Calculated properties

Crystal	Space group	System	Method	Result
Cu3SbSe3	Pnma	-	r²SCANh	calculated least direct gap 1.56 eV
Pb3Bi(PO4)3	Cc, monoclinic	r2SCAN-optimized structure	G0W0 and the Bethe-Salpeter equation, for the lowest exciton, which may be dark or indirect	calculated optical gap 5.38 eV